[DFT-r2SCAN] gallium arsenide (GaAs), gallium–nitrogen complex (GaAs–NAs), charge -1, Cs symmetry, atom: the defect's N, with 4 Ga as neighbours (remark: a nearby empty level may soften the modes too much; the cell may be too small): on-site IFC along the stiffest principal axis (rest of the lattice fixed) = 11.2 eV/Å², on-site force constant along the intermediate principal axis (all other atoms fixed) = 9.82 eV/Å², smallest eigenvalue of the on-site force-constant matrix with all other atoms held fixed = 9.43 eV/Å²